Computed values

With DFT-LDA, we obtain for Sb substituting for S (site 1 of 5) in Zn6S5Se (Cm) (1 in 10) (remark: doubtful: the moment doesn't fit the electron count, so bands are partly filled on this k-mesh) a theoretical widest gap in the density of states around E_F of 0.446 eV and a theoretical ε(lowest unoccupied) − ε(highest occupied) of 0.000 eV.